Within DFT (r2SCAN), a Zn atom (bonded to 4 O; 3.87 Å from the defect) at an O vacancy holding one H (charge -1; as H on metal; the missing O was bonded to 1 In, 1 Ga and 2 Zn; nearest metals Zn at 1.8 Å, In at 2.0 Å, Ga at 2.2 Å, Zn at 2.3 Å and In at 3.4 Å) in non-crystalline InGaZnO4 formed by cooling at 270 kelvin per picosecond (remark: not checked against measurements; a learned potential made the glass; it may ionize in a larger cell; metals trap two of the electrons, and in HSE06 such forms are almost never as stable as charge +1; includes a lasting rearrangement of the glass; without the cell's charged background, about 0.2 eV higher per unit of positive charge; with the core hole its sign may differ) is found to have an initial-state Zn 1s core-level shift (CLS) from the mean Zn binding energy in the defect-free film of -0.51 eV and an initial-state Zn 1s core-level shift (CLS) from the same atom's binding energy in the pristine structure of -0.06 eV.